Simulation summary

According to r2SCAN, a (01$\bar{1}$2)-oriented Li$_{6}$CuGa$_{2}$ surface in R$\bar{3}$m, rhombohedral has a surface formation energy of 0.68 J m⁻².
According to r2SCAN, a (011)-oriented TaNb$_{3}$Ni$_{2}$ surface in Fmm2, orthorhombic (no spin) has a surface formation energy of 2.75 J m⁻².
According to r2SCAN, a (211)-oriented K$_{5}$Te$_{3}$ surface in I4/m, tetragonal has a surface formation energy of 0.28 J m⁻².
According to r2SCAN, a (105)-oriented Ti$_{2}$Ni surface in I4/mmm, tetragonal (no spin) has a surface formation energy of 2.24 J m⁻².
At the r2SCAN level, the (20-25) surface of Mn6Fe7 in R-3m shows a surface formation energy of 2.21 J m⁻².
According to r2SCAN, the (10-10) surface of Ti5P3 in P63/mcm has a surface formation energy of 1.72 J m⁻².
At the r²SCAN+rVV10 level, the (100) surface of AgCdGaTe3 in Cm (remark: may be polar) shows a surface formation energy of 0.43 J m⁻².
At the r2SCAN level, the (111) surface of BeGeP2 in I-42d (remark: may be polar) shows a surface formation energy of 1.29 J m⁻².